Calculated properties

[binary-encounter-Bethe (BEB) theory on Hartree-Fock orbitals with an ωB97M-V threshold] gaseous BH(NMe2)2, name: bis(dimethylamino)borane (remark: this method missed its lab check): peak total electron-impact ionisation cross-section = 17.5 Å²
[binary-encounter-Bethe (BEB) theory on G0W0 levels//ωB97X-D3(BJ)] gaseous Zn(acac)2, name: bis(acetylacetonato)zinc (remark: this method missed its lab check): peak total electron-impact ionisation cross-section = 33.0 Å²